DFT results

Task: estimate the DD-PBE0 on HSE06 geometries result for a platinum interstitial in ZB gallium arsenide (charge +1, spin 1/2, about C1 symmetry, nucleus: Ga with 4 As at 2.41 to 2.75 Å and 1 Pt at 2.49 Å, 2.75 Å from the atom with the most spin) (remark: the isotropic part lacks core polarization).
Answer: ⁶⁹Ga isotropic hyperfine coupling -12.8 MHz and ⁶⁹Ga anisotropic hyperfine parameter b (A∥ = a + 2b) -2.45 MHz

Task: estimate the r²SCAN result for an O atom (bonded to 1 In and 2 Ga at 1.84 to 2.06 Å) in amorphous In-Ga-Zn-O (In:Ga:Zn = 1:2:1) (pristine, quenched model 8) (remark: such values missed their lab check; a learned potential made the glass).
Answer: nuclear quadrupole coupling constant C_Q of ¹⁷O 5.05 MHz and quadrupolar asymmetry parameter ηQ 0.23